BiSbN2Cl2 in Cmmm, pressurized to 4.5 GPa by DFT-PBE → unit cell dimension a 7.153 Å, unit-cell parameter b 9.981 Å, lattice constant c 3.213 Å, density ρ 6.220 g/cc, average nearest-neighbour interatomic distance 2.296 Å, min. N–1NN distance 2.077 Å